We ran r²SCAN on trigonal Ba₂PtIn₆ (P-3m1) and found that its CIELAB lightness L* is 83, its CIELAB a* (+ red, − green) is -2, its CIE 1976 b* coordinate is 6 and its C*_ab is 6. When antifluorite Rb2S (Fm-3m) is calculated with HSE, the calculated direct band gap is 3.39 eV and the calculated E_g (with SOC) is 2.97 eV.